Calculated properties

* Cs3CuF6 [P-1], neutral vacancy on the Cs sublattice (8-fold site), 30-atom cell: HSE06 hybrid DFT calculated widest band gap in the vicinity of the Fermi level 3.450 eV, calculated gap between the highest occupied and lowest unoccupied levels 0.486 eV, net spin magnetic moment per cell 5 μ_B, largest on-site spin moment 1.212 μ_B
* O9Te4 [R-3], Nb incorporated on the Te sublattice (6-fold site), 1 in 8: rVV10 energy of substitution -5.32 eV
* Cd4HgSe5(100) [I-4m2], 6.5 Å film: DFT (PBEsol) VBM depth below vacuum 5.51 eV
* CdS2Zn(110) [Pna21], 10.3 Å film: HSE06 hybrid DFT surface energy 0.66 J/m²
* AlCr3Se8Zn2 [R-3m]: MACE-MPA-0 (machine-learned potential) modulus of rigidity (Hill average) 28.67 GPa, Young's modulus (Voigt–Reuss–Hill average) 75.53 GPa, elastic stiffness coefficient c11 113.3 GPa, elastic stiffness coefficient c12 51.12 GPa, elastic stiffness coefficient c13 43.65 GPa, elastic stiffness coefficient c33 116.7 GPa
* Fe2CoPt3, (010) film, about 11 Å thick ({110} on the underlying tetragonal axes), with Cu for the outermost Fe: HSE06 hybrid DFT D(E) averaged from about 0.2 eV below to about 0.2 eV above EF 0.326 states/eV per atom, spin polarization P close to the Fermi level -30.51 %, largest on-site spin moment 3.640 μ_B
* AlBi2In(110) [I-42d], 9.3 Å film: sX-LDA VBM depth below vacuum 4.49 eV
* Al3CoRhRu [P4mm], Ga incorporated on the Al sublattice (next to 4 Rh and 4 Ru), 1 in 12: DFT (PBEsol) D(E) averaged from about 0.4 eV below to about 0.4 eV above EF 0.431 states/eV per atom